* Ba5Ta4O15 (P-3m1), (10-10) surface, ending in half a plane of O over Ba2TaO2, from the bulk band edges: HSE06 E_vac − E_CBM 1.8 eV
* ZrNiAl-type AlPdY, (11-21) slab, terminated by 2 Pd over 2 Y and, on the other side, terminated by Al over Pd: r2SCAN surface energy averaged over both terminations 1.30 J/m2, mean surface stress (fxx + fyy)/2 (tension positive) 1.0 N/m
* Pt2CaSi2 (#129), (001) slab, terminated by Si over 2 Pt: r2SCAN E_vac − EF 4.7 eV
* K4Ti3S14 (C2/c), (11-1) surface, ending in K over S: r2SCAN direction-averaged surface stress (tensile positive) 0.0 N/m
* Y2Se3 (Fddd, No. 70), Mn dopant on an Y site, 16g site at (0.12, 0.12, 0.04): r2SCAN+rVV10 with HSE06 band edges number of unpaired electrons in the +1 charge state 3, number of unpaired electrons in the 0 charge state 4, number of unpaired electrons in the -1 charge state 5
* LuBiO2 (R-3m), (0001) surface, ending in Bi over O: r2SCAN E_vac − EF 3.5 eV
* zircon-type HfSiO4, Ti atom occupying a Hf lattice site adjacent to a N atom occupying an O lattice site (Ti_{Hf}–N_{O}): HSE06 binding energy (EF = Ev + Eg/2, energy cost of separating the pair) 0.66 eV, binding energy (n-type limit, EF = Ec, energy cost of separating the pair) -1.11 eV, binding energy (neutral defects, energy cost of separating the pair) 0.28 eV
* MgSr2As2 (#36), Fe atom occupying a Mg lattice site (Fe_{Mg}): r2SCAN+rVV10 with HSE06 band edges E_ZPL (electron capture, initial charge +1) 1.25 eV, Franck-Condon shift dFC for capture of an electron by a center of charge +1 0.33 eV, avg. phonon energy (e⁻ capture at q = +1) 20 meV, Huang–Rhys factor (lower bound) for electron capture in the +1 charge state 16.1, classical activation energy for non-radiative electron capture by a centre of charge +1 0.65 eV, PL peak position for radiative electron capture by the +1 charge state 0.92 eV
* SrMgB2O5 (P21/c), (100) surface, ending in O over O and SrB, from the bulk band edges: HSE06 E_vac − E_CBM 0.6 eV
* Sr2GeO4 (P21/c), interstitial H: HSE06 (+1/-1) charge transition level above the VBM 4.06 eV, (+1/-1) charge transition level below the CBM 1.46 eV
* WLu2O6 (#13), F atom occupying an O lattice site (F_{O}), Wyckoff site 4g, x = 0.01, y = 0.14, z = 0.89: r2SCAN with HSE06 band edges (remark: further charges may be stable) number of unpaired electrons in the +1 charge state 0.00, number of unpaired electrons in the 0 charge state 1
* CaGeO3 perovskite (#62), Li atom occupying a Ca lattice site (Li_{Ca}): r2SCAN with HSE06 band edges E_ZPL (electron capture, initial charge 0) 2.98 eV, Franck-Condon shift dFC for capture of an electron by a center of charge 0 1.02 eV, avg. phonon energy (e⁻ capture at q = 0) 61 meV, Huang–Rhys factor (lower bound) for electron capture in the 0 charge state 16.9, classical activation energy for non-radiative electron capture by a centre of charge 0 0.94 eV, PL peak position for radiative electron capture by the 0 charge state 1.96 eV